Calculated properties

Formula; Symmetry; Case; Theory; Remark; Result
Mo2WHfSi8; Cmmm; neutral interstitial C, simulation box of 24 atoms; r²SCAN; -; maximum host-atom displacement 0.188 angstrom
Al3Nb2Hf4C3; C2/c; -; r²SCAN; -; "length of lattice vector a 9.629 angstrom; unit cell dimension b 5.562 angstrom; c lattice constant 14.50 angstrom"
CdZnTe2; R3m; In substituting for Zn, 1 in 7; r2SCAN0; -; largest single-site spin moment (m_max) 0.169 μ_B
GaSe2; -; substitutional S on the Se site (2-fold site) in a sheet, on 1 of 48 sublattice sites; GGA-PBEsol; -; electron affinity χ 3.89 eV
Co6Ga5Ge; Cmmm; -; r²SCAN; -; "DOS within ~0.4 eV of EF 0.448 states/eV per atom; spin polarization around the Fermi energy 20.33 %; largest single-site spin moment (m_max) 0.650 μ_B"
Cu3SrSi2; P6_3/mmc; -; PET-MAD-S 1.6 (machine-learned potential); without LO-TO splitting; highest Γ-point phonon frequency 317 cm⁻¹
CdAs2; I4_122; substitutional Hf on the Cd site, on 1 of 8 sublattice sites; DFT-LDA; doubtful: it includes the strain energy of another functional's geometry; substitutional energy 0.60 eV
CuAuF6; C2; -; DFT-LDA; doubtful: the gap is so narrow that the bands may be crossed or inverted; theoretical energy gap 0.02 eV